| formula | space group | functional | remark | energy of formation [eV per atom] |
|---|---|---|---|---|
| orthorhombic Zr3Co6Al2In | Immm, #71 | PET-OMat-S (machine-learned potential) | - | -0.45 |
| GeZr2O6 | Cm | BLYP | doubtful: it includes the strain energy of another functional's geometry | -2.79 |